Computed values

compound & space group & theory & result \\
\hline
tetragonal ordered AlP$_{0.4}$As$_{0.6}$ & I$\bar{4}$m2 & PET-MAD-S 1.6+D3(BJ) (machine-learned potential) & elastic modulus C$_{44}$ 56.65 GPa; Poisson's ratio (Hill) 0.257; empirically estimated Vickers hardness 6.504 GPa; longitudinal sound velocity v$_l$ (polycrystalline) 6.379 km s⁻¹; polycrystalline shear wave velocity 3.647 km s⁻¹; elastic Debye temperature θ$_D$ 433.1 K \\
rhombohedral ScGaO$_3$ & R32 & MACE-MPA-0+D3(BJ) (machine-learned potential) & elastic modulus C$_{44}$ 73.31 GPa; ω$_{max}$(Γ) of the simulation cell 646.4 cm-1; Poisson's ratio (Hill) 0.312; longitudinal sound velocity v$_l$ (polycrystalline) 7.625 km s⁻¹; polycrystalline shear wave velocity 3.982 km s⁻¹; elastic Debye temperature θ$_D$ 600.4 K \\
rhombohedral InAlO$_3$ & R3c & DFT-PBE & elastic modulus C$_{44}$ 83.52 GPa; ω$_{max}$(Γ) of the simulation cell 655.9 cm-1; Poisson's ratio (Hill) 0.264; longitudinal sound velocity v$_l$ (polycrystalline) 7.005 km s⁻¹; polycrystalline shear wave velocity 3.966 km s⁻¹; elastic Debye temperature θ$_D$ 598.9 K \\
rhombohedral GaAlSbBi & R3m & MACE-MPA-0 (machine-learned potential) & elastic modulus C$_{44}$ 19.22 GPa; Poisson's ratio (Hill) 0.308; longitudinal sound velocity v$_l$ (polycrystalline) 3.744 km s⁻¹; polycrystalline shear wave velocity 1.972 km s⁻¹; elastic Debye temperature θ$_D$ 207.8 K \\